Task: estimate the DFT (r2SCAN) result for Sc2FeGe2 (space group C2/m).
Answer: C44 61.1 GPa, C55 62.4 GPa, C66 75.1 GPa, C15 -1.4 GPa, C25 2.7 GPa and C35 8.3 GPa